DFT results

Ru4IrCo [P3m1], -2.4% uniaxial strain along [11-20]
functional: r²SCAN
net magnetic moment μ: 0.30 Bohr magnetons per atom

NiPt [Amm2, orthorhombic], +1% uniaxial strain along [001]
functional: TASK
net magnetic moment μ: 0.65 Bohr magnetons per atom
measured: unstrained NiPt (disordered, Fm-3m): saturation moment per atom 0.25 μB (disordered, vibrating sample magnetometer)

RuCuCo [P3m1]
functional: GGA-PBEsol
net magnetic moment μ: 0.49 Bohr magnetons per atom

rutile VO2 [P42/mnm], spins parallel
functional: PBEsol+SOC
net magnetic moment μ: 0.33 Bohr magnetons per atom

Mn4CoPtNi4 [P4/m, tetragonal]
functional: v2-sregTM
remark: not the ground state
net magnetic moment μ: 1.69 Bohr magnetons per atom

BaLaFeBiO6 [Cm, monoclinic]
functional: GGA-PBEsol
net magnetic moment μ: 0.40 Bohr magnetons per atom

BaCr4InO7 [F-43m, cubic]
functional: GGA-PBEsol
net magnetic moment μ: 1.00 Bohr magnetons per atom

Hf2NbMn3 [R-3m]
functional: HSE03
net magnetic moment μ: 1.10 Bohr magnetons per atom